Crystal & Theory & Remark & ΔE$_{sub}$ (Pt from Pt(s), Si to Si(s)) [eV] & seg. energy (ref. like site at depth 4.5 Å, negative favors this site) [eV] \\
\hline
platinum replacing one silicon atom 2.3 Å beneath the tetragonal MoSi$_{2}$(110) surface terminated by molybdenum and silicon & rev-vdW-DF2 & this method missed its lab check on pure metals & 1.95 & -0.28 \\